DFT results

GW (G0W0@PBE) gives MgSn2Cl6 (space group #12) a computed electronic band gap of 4.5 eV.
HSE06+D3(BJ) predicts that TiPt2SSe5 (space group #156) (+2% (0001) biaxial strain) has a computed electronic band gap of 0.0 eV.